Simulation summary

With PBEsol, we obtain for TiCrSi3C5 (space group P3m1, No. 156) a lowest optical phonon at the zone centre (negative if imaginary) of 80.93 cm⁻¹. Calculations on ordered Cd0.6Hg0.4Se (space group R3m, No. 160) (ε_biax = -1% in the (10-10) plane) with Stillinger-Weber (force field) yield a lowest optical phonon at the zone centre (negative if imaginary) of 31.42 cm⁻¹.